| Compound | Space group | Case | Theory | Remark | Result |
|---|---|---|---|---|---|
| Sr | #229 | - | DFT-PBEsol | - | near-Fermi-level density of states (DOS, window half-width ≈ 0.2 eV) 1.129 states/eV per atom; mean Fermi velocity ⟨v_F⟩ 2.858 10⁵ m/s; Drude plasma energy ħω_p averaged over directions 2.529 eV; direction-averaged ρλ 31.44 10⁻¹⁶ Ω m² |
| TiNb3Ru4 | #65 | - | DFT-PBEsol | - | near-Fermi-level density of states (DOS, window half-width ≈ 0.2 eV) 1.044 states/eV per atom |
| MnPtNi6 | #123 | - | WC | - | near-Fermi-level density of states (DOS, window half-width ≈ 0.2 eV) 1.490 states/eV per atom; electron spin polarization in an energy window around E_F -36.40 %; largest on-site spin moment 3.197 μB |
| TiNiSi4 | Amm2 | at 7.5 GPa | DFT-r2SCAN | doubtful: the average over energy may be far from the value at the Fermi level itself, and can even change the other way | near-Fermi-level density of states (DOS, window half-width ≈ 0.2 eV) 0.511 states/eV per atom |